tetragonal CaPtN [P42/mmc, no. 131], neutral native N interstitial, 24-atom supercell, referenced to the pure elements | HSE06 (remark: doubtful: it includes the strain energy of another functional's geometry) | E_form 2.7 eV
NiZnGa [P42/mmc] | LAK | formation energy from the elements -0.2 eV atom⁻¹
tetragonal Ca2RhPt3Sn4 [P-4m2, no. 115], neutral Pt-on-Sn antisite (site 2 of 3), 30-atom host supercell | rev-vdW-DF2 | electronic DOS in a window of about ±0.4 eV centered on the Fermi energy 0.514 states/eV per atom
tetragonal YIr4Ge6 [I-42m, no. 121] | HISS | calculated energy band gap 0.0 eV
orthorhombic HfSe5 [Cmcm, no. 63], neutral Hf vacancy, 36-atom host supercell | r²SCAN+D3(BJ) (remark: doubtful: the moment doesn't fit the electron count, so bands are partly filled on this k-mesh) | total spin moment per cell 1 μ_B | maximum atom-resolved spin moment 0.151 μ_B
rutile NiF2 [P42/mnm, no. 136], F-site Cl, on 1 of 16 sublattice sites | LDA | calculated largest energy gap near the Fermi level 0.699 eV | calculated energy gap between occupied and unoccupied states 0.699 eV; vs lab value: undoped NiF2 (P42/mnm): band gap = 9.0 eV
tetragonal Ta3W2Ru [P4/mmm, no. 123] | PBEsol | elastic stiffness c33 439.1 GPa | elastic stiffness c44 88.17 GPa | ν_VRH 0.335 | polycrystalline longitudinal elastic wave velocity v_l 4.822 km/s | S-wave velocity of the polycrystalline material 2.402 km/s | Debye temperature Θ_D from the average sound velocity 317.1 K
IrAu8 [I4/mmm], (110) surface, 12.2 Å film | PBEsol | electronic DOS in a window of about ±0.2 eV centered on the Fermi energy 0.520 states/eV per atom
monoclinic Ga2AlN3 [Pm, no. 6], neutral Ga vacancy (site 4 of 4), 48-atom supercell, referenced to the pure elements | LDA (remark: doubtful: it includes the strain energy of another functional's geometry) | E_form 7.8 eV
tetragonal ordered SrSe0.8Te0.2 [I4/m, no. 87], (100) surface plane, thickness t = 14.9 Å | HSE06 | calculated energy band gap 2.9 eV
rhombohedral LiLa2FeO6 [R-3, no. 148], La-site Lu, 25% Lu-doped | HSE06 (remark: not the ground state) | lattice parameter along the a axis 5.435 Å | cell length c 12.93 Å | mean dopant–neighbour distance over the 9 closest atoms 2.523 Å | lattice volume change on a per-atom basis -1.369 %
HgSnBi2, (11-20) film, approx. thickness: 9 Å, orientation: {110} (parent cubic basis) | r²SCAN | work function 4.3 eV